When rhombohedral CoFe6 in R-3m is calculated with PET-OMat-S (machine-learned potential), the frequency of the lowest Γ-point optical mode (negative values denote imaginary frequencies) is 174.8 cm-1.
We ran sX-LDA on the (010) surface of InGa2P2Sb in Cm (6.2 Å film) and found that its computed energy gap is 0.71 eV.
We ran DFT (PBEsol) on the tetragonal Zn4O3S (100) surface in I-42m (7.2 Å thick) and found that its VBM depth below vacuum is 4.81 eV.
When a tin-on-aluminum substitution (SnAl) (site 2 of 4) in trigonal Al4In2As5Sb in P3m1 (1/16 substitution) is calculated with DFT (PBEsol), the energy of substitution is 1.20 eV.
We ran DFT (PBEsol) on the monoclinic MnLi2TeO6 (100) surface in C2 (4.7 Å thick) and found that its magnetic moment is 0.30 μB/atom.
We ran r2SCAN+D3(BJ)+SOC on the (001) surface of HfGe in Cmcm (9.6 Å film) and found that its electron work function is 3.62 eV.
When a tin-on-aluminum substitution (Sn_Al) in tetragonal AlIr3V2 in P4/mmm (1/4 substitution) is calculated with optB88-vdW, the density of states within about 0.4 eV of the Fermi energy is 0.802 states/eV per atom.
We ran hybrid DFT (HSE06) on a (11-20) film of LiCeCu2P2 (about 8 Å thick, with Lu for the outermost Ce) (remark: doubtful) and found that its computed energy gap is 0.53 eV.
When the (110) surface of BaGa2Ge2 in Cmcm (12.2 Å film) is calculated with hybrid DFT (HSE06), the density of states within about 0.2 eV of the Fermi energy is 0.190 states/eV per atom.
When a neutral B vacancy (next to 2 B, 1 Co and 7 Fe) in Fe5Co3B4 in Cm (36-atom cell, from the pure elements) is calculated with r2SCAN+rVV10 (remark: doubtful: it includes the strain energy of another functional's geometry), the E_form is 1.47 eV.
When the trigonal NiBa2F6 (0001) surface in P-3m1 (9.0 Å thick) is calculated with SOGGA (remark: doubtful: it includes the strain energy of another functional's geometry), the surface energy σ is 0.40 J/m^2.
When rhombohedral GaRhCaSr in R3m is calculated with DFT (PBEsol) (remark: doubtful), the mean Fermi speed is 3.914 10⁵ m/s.